| crystal | space group | case | observed | functional | remark | result |
|---|---|---|---|---|---|---|
| Pd-Ag compound Pd5Ag | P4/mmm, #123 | (110) facet, 11.7 Å slab | - | HISS | doubtful | mean density of states in a window of roughly ±0.2 eV centred on EF 0.710 states/eV per atom |
| HfTiGe | I4/mmm | - | - | PBEsol | - | calculated band gap 0.00 eV |
| Ca-Pd-Al compound CaPd3Al2 | P6/mmm, #191 | - | - | PBEsol | - | elastic constant C44 58.26 GPa; Poisson's ratio (Voigt–Reuss–Hill average) 0.282; longitudinal wave velocity of the polycrystalline aggregate 5.494 km/s; shear sound speed (polycrystalline) 3.025 km/s; Debye temperature ΘD from the average sound velocity 387.0 K |
| HfPdCu | P4/mmm | (110) surface, 9.5 Å film | - | r2SCAN | - | average nearest-neighbour interatomic distance 2.667 Å; film thickness t from the outermost nuclear positions 7.194 Å; minimum interatomic distance 2.632 Å |
| LiO6Si2Ti clinopyroxene (001) surface | C2/c, #15 | 5.0 Å slab | - | r2SCAN | - | surface energy 1.67 J/m2 |
| Ag2CdGeS4 | I-42m | (100) surface, 8.4 Å film | bulk Ag2CdGeS4 (orthorhombic): band gap 2.32 eV | PBEsol | - | calculated band gap 0.70 eV |
| tetragonal TlS | I4/mcm | (100) surface, 7.7 Å film | - | r2SCAN | - | conduction band minimum below the vacuum level 4.36 eV |
| cesium scandium mercury fluoride (CsScHgF6) | P312, #149 | neutral interstitial O atom (O_i), 27-atom supercell, elemental reference states | - | MACE-MPA-0 (machine-learned potential) | - | formation energy E_f 2.00 eV |
| Hg4Se3Te3Zn2 | P3m1, #156 | Cd substituting for Zn (CdZn) (next to 4 Se), site fraction 1/6 | - | sX-LDA | - | calculated HOMO-LUMO energy gap ΔEHL 0.000 eV |
| TiPd5Cu2 | I4/mmm | - | - | PET-MAD-S 1.6 (machine-learned potential) | - | Hill shear modulus 67.42 GPa; Young's modulus (Voigt–Reuss–Hill average) 175.8 GPa; elastic constant C11 218.0 GPa; elastic constant C12 105.0 GPa; elastic constant C13 124.4 GPa; elastic constant C33 200.2 GPa |
| lead selenide (PbSe) | Cmcm, #63 | - | PbSe (rocksalt, Fm-3m): band gap 0.26 eV (direct) | B1WC | - | calculated band gap 0.36 eV |
| SrAl2Ge2O8 | P-3 | N substituting for O (2-fold site), 1 in 24 | - | PBEsol | - | total magnetic moment per cell 1 Bohr magnetons; highest spin moment of any atom 0.608 Bohr magnetons |
| A15 Cr3Rh | - | Lu substituting for Rh (LuRh), with 25% lutetium | - | LDA | - | mean density of states in a window of roughly ±0.4 eV centred on EF 1.222 states/eV per atom |
| RhAg2F8 | C2/m | (001) surface, 8.7 Å film | - | PBEsol+DMFT | - | largest long-lived d-shell local moment in the paramagnetic state 0.889 Bohr magnetons; maximum equal-time d-shell moment 1.383 Bohr magnetons |
| magnesium mercury zinc sulfide (Mg2Hg2ZnS5) | Cm, #8 | Te substituting for S (TeS) (next to 2 Hg, 1 Mg and 1 Zn), site fraction 1/15 | - | r²SCAN50 | - | calculated largest eigenvalue gap in the neighborhood of the Fermi level 4.446 eV; calculated HOMO-LUMO energy gap ΔEHL 4.446 eV |
| strontium lead selenide (SrPbSe2) | P4/mmm, #123 | (110) facet, 15.4 Å slab | - | BLYP | - | valence band maximum below the vacuum level 3.89 eV |